First-principles data

SrOsRuO6 (P312) by SOGGA11 → formation energy -1.19 eV/atom
Sc$_3$VN$_4$ (No. 65) by MACE-MPA-0 (machine-learned potential) → formation energy -1.73 eV/atom
IrPdSi$_2$ (No. 26) by r2SCAN+rVV10 → formation energy -0.66 eV/atom
ordered Cd$_{0.2}$Hg$_{0.4}$Zn$_{0.4}$Te (No. 160) by LDA → formation energy -0.17 eV/atom
MgGeSe2 (P63mc) by r2SCAN (remark: doubtful: it includes the strain energy of another functional's geometry) → formation energy -0.69 eV/atom
Be$_3$Mg$_2$CdSe$_6$ (No. 5) by PET-MAD-S 1.6 (machine-learned potential) → formation energy -1.02 eV/atom
ordered AgIn$_{0.5}$Ga$_{0.5}$Se$_2$ (No. 121) by PBEsol → formation energy -0.37 eV/atom
Cd$_5$HgS$_4$Se$_2$ (No. 156) by r2SCAN → formation energy -0.70 eV/atom